First-principles data

## amorphous SiO_x (x = 1.75) in a supercell of composition Si$_{40}$O$_{70}$, one NH3 molecule, at one cell's bottleneck, in a ring of 7 Si and 6 O atoms, centred 2.39 Å from the nearest atom of the undisturbed glass, closest contact H to O 2.02 Å
transition-state theory on r2SCAN+rVV10 results
remark: not checked against measurements; the glass is a bond-switching model; uncertain by an order of magnitude or more; a real film may be far more permeable
log10 permeability coefficient (mol m⁻¹ s⁻¹ Pa⁻¹) for that cell at 200 °C, dilute gas: -19.3
log10 permeability coefficient (mol m⁻¹ s⁻¹ Pa⁻¹) for that cell at 400 °C, dilute gas: -18.1
log10 permeability coefficient (mol m⁻¹ s⁻¹ Pa⁻¹) for that cell at 900 °C, dilute gas: -16.6

## amorphous SiO_x (x = 1.5) in a supercell of composition Si$_{44}$O$_{66}$, one Ar atom
transition-state theory on r2SCAN+rVV10 results
remark: not checked against measurements; the glass is a bond-switching model; uncertain by an order of magnitude or more; a real film may be far more permeable; in some cells the top is approximate, as no saddle converged
base-10 logarithm of the dilute-gas permeability P in mol/(m s Pa) at 25 °C, median across 5 cells: -35.9
base-10 logarithm of the dilute-gas permeability P in mol/(m s Pa) at 200 °C, median across 5 cells: -27.9
base-10 logarithm of the dilute-gas permeability P in mol/(m s Pa) at 400 °C, median across 5 cells: -23.9
base-10 logarithm of the dilute-gas permeability P in mol/(m s Pa) at 900 °C, median across 5 cells: -19.7

## glassy MgAl$_{2}$O$_{4}$, one triplet O2 molecule, at one cell's bottleneck, in a ring of 3 Al, 2 Mg and 5 O atoms, centred 1.61 Å from the nearest atom of the undisturbed glass, closest contact O to O 2.21 Å
transition-state theory on r2SCAN+rVV10 results
remark: not checked against measurements; a learned potential made the glass; bonds of the glass change; the search can miss sites where the gas takes an electron or reacts; for the intact gas, which may also react with the glass; the gas is partly an ion, which semilocal DFT favours; a lower path may be missing; uncertain by an order of magnitude or more; a real film may be far more permeable
log10 permeability coefficient (mol m⁻¹ s⁻¹ Pa⁻¹) for that cell at 25 °C, dilute gas: -69.5
log10 permeability coefficient (mol m⁻¹ s⁻¹ Pa⁻¹) for that cell at 200 °C, dilute gas: -49.6
log10 permeability coefficient (mol m⁻¹ s⁻¹ Pa⁻¹) for that cell at 400 °C, dilute gas: -39.5

## Si$_{30}$B$_{8}$O$_{72}$ glass (a borosilicate with cation ratio B:Si = 4:15), one CO2 molecule
transition-state theory on r2SCAN on r2SCAN+rVV10 geometries results
remark: not checked against measurements; the glass is a bond-switching model; may hold only below about 10^4 Pa; uncertain by an order of magnitude or more; a real film may be far more permeable
base-10 logarithm of the dilute-gas permeability P in mol/(m s Pa) at 25 °C, median across 5 cells: -34.9

## glassy SnO$_{2}$, one H2O molecule, at one cell's bottleneck, in a ring of 5 Sn and 5 O atoms, centred 0.96 Å from the nearest atom of the undisturbed glass, closest contact H to O 1.33 Å
transition-state theory on r2SCAN+rVV10 results
remark: not checked against measurements; a learned potential made the glass; bonds of the glass change; may hold only below about 10^3 Pa; for the intact gas, which may also react with the glass; the barrier is only a lower bound for its path; uncertain by an order of magnitude or more; a real film may be far more permeable
log10 permeability coefficient (mol m⁻¹ s⁻¹ Pa⁻¹) for that cell at 25 °C, dilute gas: -59.5

## amorphous As2Se3, one H2O molecule
transition-state theory on PBE0-D3(BJ) on r2SCAN+rVV10 geometries results
remark: not checked against measurements; a learned potential made the glass; uncertain by an order of magnitude or more; a real film may be far more permeable; in some cells one of the path's saddles is unconfirmed, so the barrier may be too low, or a lower path may be missing
base-10 logarithm of the dilute-gas permeability P in mol/(m s Pa) at 200 °C, median across 5 cells: -18.4
base-10 logarithm of the dilute-gas permeability P in mol/(m s Pa) at 400 °C, median across 5 cells: -17.5

## glassy GeSe$_{2}$, one HF molecule, at the limiting aperture of a single model cell, centered 2.47 Å from the closest atom of the undeformed glass, with a nearest contact of 2.36 Å from diffusant H to network Se
transition-state theory on r2SCAN+rVV10 results
remark: not checked against measurements; a learned potential made the glass; may hold only below about 10^4 Pa; what the saddle joins is unconfirmed; the top is approximate, as no saddle converged; uncertain by an order of magnitude or more; a real film may be far more permeable
log10 permeability coefficient (mol m⁻¹ s⁻¹ Pa⁻¹) for that cell at 25 °C, dilute gas: -14.2

## glassy Ga$_{2}$O$_{3}$, one Ne atom, at one cell's bottleneck, in a ring of 6 Ga and 6 O atoms, centred 0.73 Å from the nearest atom of the undisturbed glass, closest contact Ne to Ga 2.31 Å
transition-state theory on r2SCAN+rVV10 results
remark: not checked against measurements; a learned potential made the glass; bonds of the glass change; the barrier is only a lower bound for its path; one of the path's saddles is unconfirmed, so the barrier may be too low; a lower path may be missing; uncertain by an order of magnitude or more; a real film may be far more permeable
log10 permeability coefficient (mol m⁻¹ s⁻¹ Pa⁻¹) for that cell at 25 °C, dilute gas: -63.2
log10 permeability coefficient (mol m⁻¹ s⁻¹ Pa⁻¹) for that cell at 200 °C, dilute gas: -45.0
log10 permeability coefficient (mol m⁻¹ s⁻¹ Pa⁻¹) for that cell at 400 °C, dilute gas: -35.7

## glassy TiSi$_{2}$O$_{6}$, one Xe atom
transition-state theory on rev-vdW-DF2 on r2SCAN+rVV10 geometries results
remark: not checked against measurements; a learned potential made the glass; uncertain by an order of magnitude or more; a real film may be far more permeable
base-10 logarithm of the dilute-gas permeability P in mol/(m s Pa) at 25 °C, median across 5 cells: -60.6
base-10 logarithm of the dilute-gas permeability P in mol/(m s Pa) at 200 °C, median across 5 cells: -43.6
base-10 logarithm of the dilute-gas permeability P in mol/(m s Pa) at 400 °C, median across 5 cells: -34.9
base-10 logarithm of the dilute-gas permeability P in mol/(m s Pa) at 900 °C, median across 5 cells: -26.2

## glassy Ta$_{2}$O$_{5}$, one Kr atom
transition-state theory on rev-vdW-DF2 on r2SCAN+rVV10 geometries results
remark: not checked against measurements; a learned potential made the glass; uncertain by an order of magnitude or more; a real film may be far more permeable; in some cells one of the path's saddles is unconfirmed, so the barrier may be too low, or the energy may include a settling of the glass
base-10 logarithm of the dilute-gas permeability P in mol/(m s Pa) at 25 °C, median across 5 cells: -79.6
base-10 logarithm of the dilute-gas permeability P in mol/(m s Pa) at 200 °C, median across 5 cells: -55.6
base-10 logarithm of the dilute-gas permeability P in mol/(m s Pa) at 400 °C, median across 5 cells: -43.4

## amorphous SiO$_{2}$ containing one OH for every six silicon atoms (simulated as Si$_{36}$O$_{75}$H$_{6}$), one NH3 molecule, at one cell's bottleneck, in a ring of 11 Si and 11 O atoms, centred 2.21 Å from the nearest atom of the undisturbed glass, closest contact H to O 2.02 Å
transition-state theory on r2SCAN+rVV10 results
remark: not checked against measurements; the glass is a bond-switching model; a lower path may be missing; uncertain by an order of magnitude or more; a real film may be far more permeable
log10 permeability coefficient (mol m⁻¹ s⁻¹ Pa⁻¹) for that cell at 200 °C, dilute gas: -20.2
log10 permeability coefficient (mol m⁻¹ s⁻¹ Pa⁻¹) for that cell at 400 °C, dilute gas: -18.8

## normal-density amorphous SiO$_{2}$ generated by bond switching, one HF molecule, at one cell's bottleneck, in a ring of 7 Si and 7 O atoms, centred 2.45 Å from the nearest atom of the undisturbed glass, closest contact H to O 1.62 Å
transition-state theory on r2SCAN+rVV10 results
remark: not checked against measurements; the glass is a bond-switching model; uncertain by an order of magnitude or more; a real film may be far more permeable
log10 permeability coefficient (mol m⁻¹ s⁻¹ Pa⁻¹) for that cell at 200 °C, dilute gas: -14.7
log10 permeability coefficient (mol m⁻¹ s⁻¹ Pa⁻¹) for that cell at 400 °C, dilute gas: -14.7
log10 permeability coefficient (mol m⁻¹ s⁻¹ Pa⁻¹) for that cell at 900 °C, dilute gas: -14.7

## glassy Na$_{2}$Si$_{2}$O$_{5}$, one triplet O2 molecule
transition-state theory on PBE0-D3(BJ) on r2SCAN+rVV10 geometries results
remark: not checked against measurements; a learned potential made the glass; the search can miss sites where the gas takes an electron or reacts; uncertain by an order of magnitude or more; a real film may be far more permeable; in some cells a lower path may be missing, or one of the path's saddles is unconfirmed, so the barrier may be too low
base-10 logarithm of the dilute-gas permeability P in mol/(m s Pa) at 25 °C, median across 5 cells: -42.9
base-10 logarithm of the dilute-gas permeability P in mol/(m s Pa) at 200 °C, median across 5 cells: -32.8
base-10 logarithm of the dilute-gas permeability P in mol/(m s Pa) at 400 °C, median across 5 cells: -27.6

## amorphous LaAlO3, one N2 molecule, at one cell's bottleneck, in a ring of 5 Al and 5 O atoms, centred 1.68 Å from the nearest atom of the undisturbed glass, closest contact N to O 2.39 Å
transition-state theory on r2SCAN+rVV10 results
remark: not checked against measurements; a learned potential made the glass; bonds of the glass change; uncertain by an order of magnitude or more; a real film may be far more permeable
log10 permeability coefficient (mol m⁻¹ s⁻¹ Pa⁻¹) for that cell at 25 °C, dilute gas: -60.1
log10 permeability coefficient (mol m⁻¹ s⁻¹ Pa⁻¹) for that cell at 200 °C, dilute gas: -43.7
log10 permeability coefficient (mol m⁻¹ s⁻¹ Pa⁻¹) for that cell at 400 °C, dilute gas: -35.3

## amorphous La2Si2O7, one He atom, at one cell's bottleneck, in a ring of 2 La, 2 Si and 4 O atoms, centred 1.91 Å from the nearest atom of the undisturbed glass, closest contact He to O 2.24 Å
transition-state theory on r2SCAN+rVV10 results
remark: not checked against measurements; a learned potential made the glass; uncertain by an order of magnitude or more; a real film may be far more permeable
log10 permeability coefficient (mol m⁻¹ s⁻¹ Pa⁻¹) for that cell at 25 °C, dilute gas: -30.1
log10 permeability coefficient (mol m⁻¹ s⁻¹ Pa⁻¹) for that cell at 200 °C, dilute gas: -23.8
log10 permeability coefficient (mol m⁻¹ s⁻¹ Pa⁻¹) for that cell at 400 °C, dilute gas: -20.6
log10 permeability coefficient (mol m⁻¹ s⁻¹ Pa⁻¹) for that cell at 900 °C, dilute gas: -17.3

## glassy Hf$_{2}$Si$_{2}$O$_{5}$N$_{2}$, one H2 molecule, at the limiting aperture of a single model cell, centered 1.77 Å from the closest atom of the undeformed glass, with a nearest contact of 1.83 Å from diffusant H to network O
transition-state theory on r2SCAN+rVV10 results
remark: not checked against measurements; a learned potential made the glass; bonds of the glass change; what the saddle joins is unconfirmed; the barrier is only a lower bound for its path; uncertain by an order of magnitude or more; a real film may be far more permeable
log10 permeability coefficient (mol m⁻¹ s⁻¹ Pa⁻¹) for that cell at 25 °C, dilute gas: -43.4
log10 permeability coefficient (mol m⁻¹ s⁻¹ Pa⁻¹) for that cell at 200 °C, dilute gas: -32.3
log10 permeability coefficient (mol m⁻¹ s⁻¹ Pa⁻¹) for that cell at 400 °C, dilute gas: -26.7
log10 permeability coefficient (mol m⁻¹ s⁻¹ Pa⁻¹) for that cell at 900 °C, dilute gas: -21.0

## glassy Al$_{2}$O$_{3}$, one triplet O2 molecule
transition-state theory on r2SCAN on r2SCAN+rVV10 geometries results
remark: not checked against measurements; a learned potential made the glass; the search can miss sites where the gas takes an electron or reacts; for the intact gas, which may also react with the glass; uncertain by an order of magnitude or more; a real film may be far more permeable; in some cells the gas reacts beyond the saddle, or the gas is partly an ion, which semilocal DFT favours, or some of the gas's spin passes to the glass, or a lower path may be missing, or what the saddle joins is unconfirmed, or the barrier is only a lower bound for its path, or the top is approximate, as no saddle converged, or the gas only turns or shifts at the saddle
base-10 logarithm of the dilute-gas permeability P in mol/(m s Pa) at 25 °C, median across 5 cells: -96.9
base-10 logarithm of the dilute-gas permeability P in mol/(m s Pa) at 200 °C, median across 5 cells: -67.0
base-10 logarithm of the dilute-gas permeability P in mol/(m s Pa) at 400 °C, median across 5 cells: -51.7

## glassy Nb$_{2}$O$_{5}$, one Kr atom, at one cell's bottleneck, in a ring of 7 Nb and 7 O atoms, centred 1.97 Å from the nearest atom of the undisturbed glass, closest contact Kr to O 2.72 Å
transition-state theory on r2SCAN+rVV10 results
remark: not checked against measurements; a learned potential made the glass; bonds of the glass change; uncertain by an order of magnitude or more; a real film may be far more permeable
log10 permeability coefficient (mol m⁻¹ s⁻¹ Pa⁻¹) for that cell at 25 °C, dilute gas: -64.5
log10 permeability coefficient (mol m⁻¹ s⁻¹ Pa⁻¹) for that cell at 200 °C, dilute gas: -45.9
log10 permeability coefficient (mol m⁻¹ s⁻¹ Pa⁻¹) for that cell at 400 °C, dilute gas: -36.5

## glassy Ta$_{3}$N$_{5}$, one H2 molecule
transition-state theory on PBE0-D3(BJ) on r2SCAN+rVV10 geometries results
remark: not checked against measurements; a learned potential made the glass; for the intact gas, which may also react with the glass; may be too low, as a cell with no path isn't counted; uncertain by an order of magnitude or more; a real film may be far more permeable
base-10 logarithm of the dilute-gas permeability P in mol/(m s Pa) at 25 °C, median across 2 cells: -41.8
base-10 logarithm of the dilute-gas permeability P in mol/(m s Pa) at 200 °C, median across 2 cells: -31.4
base-10 logarithm of the dilute-gas permeability P in mol/(m s Pa) at 400 °C, median across 2 cells: -26.2

## organosilicate glass (SiCOH) with one methyl group to each Si (modelled as Si22C22O33H66), one NO molecule, at one cell's bottleneck, centred 1.68 Å from the nearest atom of the undisturbed glass, closest contact O to H 2.50 Å
transition-state theory on r2SCAN+rVV10 results
remark: not checked against measurements; the glass is a bond-switching model; the search can miss sites where the gas takes an electron or reacts; what the saddle joins is unconfirmed; one of the path's saddles is unconfirmed, so the barrier may be too low; a lower path may be missing; the top is approximate, as no saddle converged; uncertain by an order of magnitude or more; a real film may be far more permeable
log10 permeability coefficient (mol m⁻¹ s⁻¹ Pa⁻¹) for that cell at 25 °C, dilute gas: -16.4
log10 permeability coefficient (mol m⁻¹ s⁻¹ Pa⁻¹) for that cell at 200 °C, dilute gas: -15.9
log10 permeability coefficient (mol m⁻¹ s⁻¹ Pa⁻¹) for that cell at 400 °C, dilute gas: -15.5

## amorphous GeS2, one H2O molecule, at one cell's bottleneck, in a ring of 9 Ge and 9 S atoms, centred 2.72 Å from the nearest atom of the undisturbed glass, closest contact H to S 2.31 Å
transition-state theory on r2SCAN+rVV10 results
remark: not checked against measurements; a learned potential made the glass; a lower path may be missing; uncertain by an order of magnitude or more; a real film may be far more permeable
log10 permeability coefficient (mol m⁻¹ s⁻¹ Pa⁻¹) for that cell at 200 °C, dilute gas: -13.2
log10 permeability coefficient (mol m⁻¹ s⁻¹ Pa⁻¹) for that cell at 400 °C, dilute gas: -13.4